Simulation summary

## gaseous HfCl2(NMe2)⁺, singlet, cation of: dichloro(dimethylamido)hafnium
ωB97X-D3(BJ) results
Hf-Cl distance (center to ligand): 2.288 Å
Hf-N distance: 1.937 Å
Cl-Hf-Cl angle: 117 degrees
Cl-Hf-N angle: 111 degrees